Computed values

crystal & symmetry & system & functional & result \\
\hline
Ta$_3$NbC$_4$ & Pmmm & - & PET-OMAD-S (machine-learned potential) & shear modulus (Hill average) 149.3 GPa; Young's modulus (Hill average) 384.1 GPa; Poisson's ratio (Hill average) 0.286; longitudinal speed of sound in a polycrystal 6.202 km/s; transverse speed of sound in a polycrystal 3.397 km/s; elastic Debye temperature 507.5 K \\
Cd$_3$MnAs$_2$I$_2$ & P3m1 & spin-polarized, FM & hybrid DFT (HSE06) & net moment 0.62 μB/atom \\
LiAgF$_4$ & P2$_1$/c & uniaxial [100] strain of +1.5% & DFT-PBEsol & volume 13.4 Å³/atom \\
HfSnO4 & Cmmm & on the lattice of GeSnO4 & DFT-PBEsol & mean distance to the nearest neighbour 1.974 Å; mean distance from the Hf site to its 6 nearest neighbours 1.993 Å \\